Crystal, Space group, Method, Result
Bi2YbO4I, P4/mmm, DFT-r2SCAN, electron mass (in the ab plane) 23 m_e
sodium silver lead chloride (NaAgPbCl4), Imma, r²SCAN+rVV10 shifted to the HSE06 gap, refractive index at long wavelengths 1.88; electronic permittivity 3.53; refractive index at 589 nm 1.93; birefringence at long wavelengths 0.040; birefringence at 589 nm 0.042; Abbe number 25
Tl5IF4, C2/m, r²SCAN+rVV10 shifted to the HSE06 gap, refractive index at 589 nm (along b) 2.32; refractive index at 589 nm (at 11° from a) 2.45; refractive index at 589 nm (at 16° from c) 2.59
francium sodium actinium chloride (Fr2NaAcCl6), Fm-3m, r²SCAN+rVV10, electron density of states mass 0.37 m_e; effective density of conduction states at 300 K 5.7e+18 per cm³; distance to the next conduction band 0.54 eV; hole mass 3.0 m_e; hole density of states mass 11 m_e; effective density of valence states at 300 K 9.4e+20 per cm³
intermetallic La3Au2, I4/mmm, DFT-r2SCAN, states at Fermi level with spin-orbit coupling 0.86 per eV per atom
Y6Si2Bi, Immm, DFT-r2SCAN, formation energy -0.66 eV/atom
sodium lithium cerium selenide (NaLiCeSe3), P2_1/m, r²SCAN+rVV10, field gradient Vzz (Na) 0.176 ×10²¹ V/m²; field gradient's asymmetry (Na) 0.51; quadrupole coupling size (Na) 0.443 MHz; highest NQR line (Na) 0.231 MHz; field gradient Vzz (Li) 0.041 ×10²¹ V/m²; field gradient's asymmetry (Li) 0.02
BaGePoO6, P-6c2, r²SCAN shifted to the HSE06 gap, refractive index at 589 nm (across c) 2.06; refractive index at 589 nm (along c) 1.93
C11H12Cl4CuN2, C2/c, r²SCAN+rVV10, mean Bader basin volume (N) 10.6 Å³; mean Bader basin volume (H) 5.5 Å³; mean Bader basin volume (Cu) 13.8 Å³; mean Bader basin volume (C) 9.9 Å³; mean Bader basin volume (Cl) 31.9 Å³
C15H18ClNO, P2_1, r²SCAN+rVV10, electron density of states mass 5.1 m_e; effective density of conduction states at 300 K 2.9e+20 per cm³; distance to the next conduction band 0.00 eV; hole mass 12 m_e; hole density of states mass 10 m_e; effective density of valence states at 300 K 8.1e+20 per cm³
Li6Co2OF11, P1, r²SCAN+U, energy above hull 90 meV/atom; density 3.19 g/cm³
intermetallic TaFe4Ag, F-43m, DFT-r2SCAN, interband ε2 (0.5 eV) 60; interband ε2 (0.75 eV) 79; interband ε2 (1 eV) 54; interband ε2 (1.25 eV) 41; interband ε2 (1.5 eV) 33; interband ε2 (2 eV) 24